Computed values

With r2SCAN+D3(BJ), we obtain for a sheet of Zr3Se2S4 (P-1, #2) (2L) an average nearest-neighbor distance of 2.589 Å, a vertical distance between the top and bottom atoms of 9.239 Å and an average layer-to-layer distance of 6.017 Å. With PBE+D3(BJ), we obtain for a sheet of alpha-SnO (P4/nmm) (4 layers) an average nearest-neighbor distance of 2.246 Å, a vertical distance between the top and bottom atoms of 16.66 Å and an average layer-to-layer distance of 4.771 Å. With r2SCAN+D3(BJ), we obtain for a sheet of Nb2SeS3Br4 (Cm, #8) (1 ML) an average nearest-neighbor distance of 2.427 Å, a vertical distance between the top and bottom atoms of 4.061 Å, a unit-cell edge length a of 6.647 Å and a lattice parameter b of 11.44 Å. Calculations on a (100)-oriented surface of orthorhombic PtSi (5.6 Å thin film) with DFT (PBEsol) yield an average nearest-neighbor distance of 2.377 Å, a film thickness t from the outermost nuclear positions of 4.542 Å and a shortest interatomic contact of 2.363 Å. Calculations on a (001)-oriented surface of MgSiO3 perovskite (9.5 Å thin film) with DFT-LDA yield an average nearest-neighbor distance of 1.802 Å, a film thickness t from the outermost nuclear positions of 8.818 Å and a shortest interatomic contact of 1.655 Å. Calculations on a (001)-oriented surface of YInN2 (I41/amd, #141) (7.0 Å thin film) with DFT (PBE) yield an average nearest-neighbor distance of 2.318 Å, a film thickness t from the outermost nuclear positions of 4.764 Å and a shortest interatomic contact of 2.277 Å. Calculations on a (0001)-oriented surface of D019 NbCo3 (8.3 Å thin film) with DFT (PBE) yield an average nearest-neighbor distance of 2.477 Å, a film thickness t from the outermost nuclear positions of 6.129 Å and a shortest interatomic contact of 2.444 Å. Calculations on a (001)-oriented surface of SrNiO2 (Cmcm, #63) (3.7 Å thin film) with DFT (PBEsol) yield an average nearest-neighbor distance of 1.964 Å, a film thickness t from the outermost nuclear positions of 2.229 Å and a shortest interatomic contact of 1.815 Å. Calculations on a (100)-oriented surface of marcasite-type FeSe2 (Pnnm, #58) (9.4 Å thin film) with DFT-LDA (remark: doubtful) yield an average nearest-neighbor distance of 2.244 Å, a film thickness t from the outermost nuclear positions of 9.154 Å and a shortest interatomic contact of 2.189 Å. Calculations on a (11-20)-oriented surface of InGaNSb (P3m1, #156) (7.8 Å thin film) with DFT (PBEsol) yield an average nearest-neighbor distance of 2.132 Å, a film thickness t from the outermost nuclear positions of 7.337 Å and a shortest interatomic contact of 1.848 Å. With DFT (PBEsol), we obtain for a (001)-oriented surface of CoPtSi2 (P21, #4) (14.1 Å thin film) an average nearest-neighbor distance of 2.342 Å, a film thickness t from the outermost nuclear positions of 13.18 Å and a shortest interatomic contact of 2.247 Å. Calculations on a (10-10)-oriented surface of Ba3Al3SiGe2 (R32, #155) (4.4 Å thin film) with DFT (PBE) yield an average nearest-neighbor distance of 2.756 Å, a film thickness t from the outermost nuclear positions of 3.936 Å and a shortest interatomic contact of 2.442 Å. With DFT (PBEsol), we obtain for a (110)-oriented surface of chalcopyrite AgGaTe2 (6.7 Å thin film) an average nearest-neighbor distance of 2.608 Å, a film thickness t from the outermost nuclear positions of 5.237 Å and a shortest interatomic contact of 2.531 Å. Calculations on a sheet of WSTe (Cm, #8) (1 ML) with PBE+D3(BJ) yield an average nearest-neighbor distance of 2.507 Å, a vertical distance between the top and bottom atoms of 3.868 Å, a unit-cell edge length a of 3.336 Å and a lattice parameter b of 17.16 Å. Calculations on a (100)-oriented surface of gamma-TiCu (6.3 Å thin film) with DFT (PBE) yield an average nearest-neighbor distance of 2.562 Å, a film thickness t from the outermost nuclear positions of 4.633 Å and a shortest interatomic contact of 2.537 Å. With DFT (PBE), we obtain for a (100)-oriented surface of CdZn2S3 (I-4m2, #119) (7.9 Å thin film) an average nearest-neighbor distance of 2.344 Å, a film thickness t from the outermost nuclear positions of 6.353 Å and a shortest interatomic contact of 2.296 Å.